Rh (Fm-3m), in compression along [111], other stresses relaxed | DFT-r2SCAN (remark: run without spin, though a magnetic state lies lower at the highest stress) | strain energy (at 0.8% compressive strain) 1.3 meV/atom | strain energy (at 2% compressive strain) 8.6 meV/atom | strain energy (at 4% compressive strain) 36.2 meV/atom | strain energy (at 6% compressive strain) 85.2 meV/atom | strain energy (at 8% compressive strain) 157.0 meV/atom | strain energy (at 10% compressive strain) 252.3 meV/atom
amorphous InGaZnO4 of low density (4.75 g/cm³), O atom (bonded to 1 In and 2 Ga; 2.45 Å from the defect) at an O vacancy (charge 0; the missing O was bonded to 1 In and 2 Ga; nearest metals Ga at 1.5 Å, In at 1.9 Å, Ga at 2.7 Å, Zn at 3.2 Å and Zn at 3.3 Å) | LAK on r2SCAN geometries (remark: such values missed their lab check; a learned potential made the glass) | quadrupole coupling C_Q of ¹⁷O 4.94 MHz
TiAl₃ (#139), sodium diffusion by exchange with a vacancy, substitutional on the Al site, paired with V_Al | RPBE on r2SCAN geometries (remark: not checked against measurements; the host rearranges differently round the pair and the lone vacancy) | solute-vacancy binding energy (positive if they attract) 0.02 eV
Sc:ZrO₂ in the antipolar Pbca phase, 6.25 cation% Sc, with compensating V_O on 1.56% of O sites, fully relaxed, single Zr₃₀Sc₂O₆₃ SQS | r2SCAN+rVV10 (remark: not checked against measurements) | calculated band gap (counting any defect levels) 3.84 eV
gas-phase reaction [Al(OtBu)3]2 → 2 Al(OtBu)3 | a collision-limit estimate on ωB97M-V//PBE0-D3(BJ) (remark: not checked against measurements) | log10 of an upper bound on the high-pressure rate constant in s⁻¹ (200 °C) -10.5 | log10 of an upper bound on the high-pressure rate constant in s⁻¹ (300 °C) -5.0 | log10 of an upper bound on the high-pressure rate constant in s⁻¹ (400 °C) -1.2
SiH₂I₂/PtSi(011), Si-terminated, axes b < a < c | optB88-vdW//rev-vdW-DF2 (remark: the same calculation in rev-vdW-DF2 missed its lab check on binding energies) | harmonic free energy of adsorption at 10 Pa (200 °C) 0.62 eV | harmonic free energy of adsorption at 10 Pa (300 °C) 0.87 eV | harmonic free energy of adsorption at 10 Pa (400 °C) 1.12 eV
amorphous In-Ga-Zn oxide (In:Ga:Zn = 1:1:2), metal atom (of those within 4 Å) whose 1s level changes most at interstitial H (charge +1) | LAK on r2SCAN geometries (remark: such values missed their lab check, which had only other elements; a learned potential made the glass; some sites include a lasting rearrangement of the glass) | size of the quadrupole coupling C_Q of ¹¹⁵In (mean over 4 sites where that is In) 174 MHz | size of the quadrupole coupling C_Q of ¹¹⁵In (lowest of 4 sites where that is In) 111 MHz | size of the quadrupole coupling C_Q of ¹¹⁵In (highest of 4 sites where that is In) 227 MHz | scatter (1σ) of the size of the quadrupole coupling C_Q of ¹¹⁵In (over 4 sites where that is In) 59 MHz
Cu2O(100) with 5.6 bridging OH per nm² (a model of copper's native oxide), reaction Ru(tmm)(CO)3 → Ru(tmm)(CO)2* + CO (Ru(tmm)(CO)3 = tricarbonyl(trimethylenemethane)ruthenium) at a full inhibitor layer of butylphosphonic acid (bound by BuPO3H2 + OH* → PC4H10O3* + H2O; 5.6 per nm²), less one molecule per cell,, 1.43 nm² cell, gas at 10 Pa | transition-state theory on HSE06-D3(BJ)//r2SCAN+rVV10 (remark: not checked against measurements; a structure isn't fully relaxed; a surface atom is drawn up, over an unknown barrier; from a constrained structure, not a true saddle; the reference layer relaxed to a lower form; with estimated vibrations) | Arrhenius activation energy of the reaction from the adsorbed state (250 °C) 4.22 eV | log10 of the rate constant of the reaction from the adsorbed state in s⁻¹ (250 °C) -28.3 | log10 of the reaction probability per collision (250 °C) -41.1
OH-terminated α-Al₂O₃(0001) with a bridging-OH coverage of 15.3 per nm², reaction O-H* + O-AlCl2* → (O)2AlCl* + HCl (later ligand exchange; following O-H* + AlCl3 → O-AlCl2* + HCl; the grafted Al is bonded to one O and two OH of the surface), lateral cell area of 1.37 nm² | ωB97M-V//r2SCAN+rVV10 (remark: not checked against measurements) | reaction energy (to the separated products) 0.83 eV | reaction energy (to the separated products, at the best site found) 0.76 eV | reaction energy (to the adsorbed products, before desorption) 0.42 eV | desorption energy of the gaseous product 0.41 eV
gaseous Ga(allyl)2⁺, singlet, cation of: bis(allyl)gallium | ωB97X-D3(BJ) | zero-point energy 3.834 eV
solute Zn(OH)(H₂O)₂-OGa(OH)₂(H₂O) in liquid H2O, before any attack on the bond shown by the dash, its lowest tautomer has a proton moved | ωB97M-V/SMD//B3LYP-D4 | Zn-O Wiberg bond order (bond to the leaving group) 0.14 | intrinsic atomic orbital charge on the central Zn 1.56 e | intrinsic atomic orbital charge on the leaving O -0.97 e | HOMO energy -10.347 eV | LUMO energy (may be a diffuse state) 0.293 eV
a shorted capacitor of tetragonal (P4mm) BaTiO3 (001) between Au(001) electrodes, 16 cation planes thick, ending in TiO2 below and BaO above, fcc Au strained to fit the film, abrupt single-domain model, polarized toward the top interface, planes counted from the interface that the polarization points away from | r2SCAN+rVV10 (remark: not checked against measurements) | mean cation Bader charge in cation plane 7 2.30 e | mean cation Bader charge in cation plane 8 1.56 e | mean cation Bader charge in cation plane 9 2.30 e | mean cation Bader charge in cation plane 10 1.56 e | mean cation Bader charge in cation plane 11 2.30 e | mean cation Bader charge in cation plane 12 1.56 e
attack of HF₂⁻ on Si(CH₂SiH₃)(OH)₂-CH₂SiH₃ (a cluster representing SiC or SiCO) with Si–C cleavage in water, associative pathway, 3 additional explicit waters, etchant concentration 1 mol/L | r2SCAN-D4/SMD//B3LYP-D4 (remark: this method missed its lab check) | Gibbs energy barrier at 25 °C (largest rise from the reactants or any minimum reached first) 135.5 kJ/mol | log10 of the Eyring rate per bond in s⁻¹ (25 °C, 1 mol/L of etchant) -10.9
vacuum-separated ZrO₂ (001) slab containing 6 cation planes and constructed from the antipolar orthorhombic structure (space group Pbca), top and bottom surfaces each with 5 H₂O added per 53 Å², Miller indices of the 10.1 × 5.3 × 5.1 Å cell | one-shot HSE06 on r2SCAN+rVV10 orbitals and geometries (remark: not checked against measurements; some molecules are loosely bound and turn easily; sensitive to the arrangement of H) | change in ionisation energy from the bare film (from the bulk band edge, mean of both faces) -1.13 eV
the gas-phase dissociation HfF3(NH2)⁻ → HfF3 + NH2⁻ | ωB97M-V//ωB97X-D3(BJ) (remark: not checked against measurements) | dissociation energy at 0 K 4.04 eV
bare InP(110), C atom (bonded to 2 H, O and C) of intact adsorbed EtOH, coverage 0.68 per nm² | HSE06 ΔSCF on r2SCAN+rVV10 geometries (remark: its lab check passed, but had no case like this) | core-level C 1s binding energy (from the vacuum level of the adsorbate-free surface, calibrated to one measured line) 291.82 eV